Calculated properties

HSE06 predicts that Li2 O7 Ti3 (P21/m) has a net spin moment of 0.0 μB per atom. HSE06 predicts that Ge2 O5 Sr1 (Cmce) (temperature: 300) has a κL along the highest-κL direction (BTE, HSE06, 300 K) of 3.51 W/m-K, an isotropic average of κl at room temperature in the absence of isotopic disorder (HSE06 Boltzmann transport calculation) of 2.24 W/m-K, a 4-phonon scattering normalised by total scattering for heat-transporting modes at room temperature (phonon Boltzmann equation, HSE06 hybrid DFT) of 18.5 %, a Λ50 at room temperature (phonon BTE, HSE06) of 3.1 nm, a HSE06 lattice thermal conductivity in the a direction at room temperature from the phonon BTE of 3.51 W/m-K and a lattice thermal conductivity κb at room temperature from HSE06 BTE calculations of 1.92 W/m-K.